monoclinic HfO2 in P21/c, interstitial Ni, charge +2 by PBEsol (partly with r2SCAN force constants) + T-matrix (remark: not checked against measurements; the defect's scattering is probably a little low; a charged defect's resonance can depend on the cell's size; the host's anharmonic force constants fit less well than usual) => lowest frequency of resonant phonon scattering, identified from phase shifts, sharp or broad 4.6 THz